Simulation summary

barium rhodium germanide BaRhGe3 [I4mm, no. 107]; vdW-DF-C09; atomic volume: 21.1 Å^3/atom
hafnium manganese iron phosphide HfMnFeP2 [F222, no. 22]; MACE-MPA-0 (machine-learned potential); atomic volume: 12.6 Å^3/atom